Calculations on an ordered monolayer of the phosphonic acid C4H11O3P (R-PO(OH)2 → RPO3H* + ½ H2, R = butyl) on unmodified cobalt (0001) (3.17 molecules per square nanometre, with 1 in the computational cell) with optB88-vdW on rev-vdW-DF2 geometries (remark: not checked against measurements; uncertain by about 0.2 μB) yield an adsorption-induced change in the spin magnetic moment of the ferromagnetic slab of 0.0 μB per molecule.
With optB88-vdW on rev-vdW-DF2 geometries, we obtain for an ordered monolayer of the thiol C4H10S (R-SH → RS* + ½ H2, R = butyl) on bare Ni(111) (5.5 molecules per nm², 2 per cell) (remark: not checked against measurements; uncertain by about 0.2 μB) an adsorption-induced change in the spin magnetic moment of the ferromagnetic slab of -0.3 μB per molecule.